DFT results

crystal & system & functional & remark & result \\
\hline
alpha-quartz SiO2 & As substitutional on Si adjacent to a B substitutional on Si (As_Si–B_Si), charge -1, spin 1/2, about C1 symmetry, nucleus: O with 1 B at 1.46 Å and 1 Si at 1.60 Å, 3.9 Å from the atom with the most spin & r2SCAN on HSE06 geometries & this charge is never the stable one; in a test radical the isotropic part was over 25% off the all-electron value & ¹⁷O isotropic hyperfine coupling constant -6.84 MHz; anisotropic part b of the ¹⁷O hyperfine interaction (A∥ = a_iso + 2b) -5.71 MHz \\
interfacial Al in the Rh(111)/bcc-Ta(110) coincidence-lattice supercell & most stable site, one solute atom per 0.75 nm², matched at 6:5 surface cells, rotated by 19.5°, Ta strained by -0.4% and -2.4% & r²SCAN & an idealized interface, with no sites tried inside the Ta & distance between the aluminum solute and its closest rhodium neighbor 2.62 Å; q_Bader of the Al solute 2.08 e; V_Vor(Al solute) 13.7 Å3 \\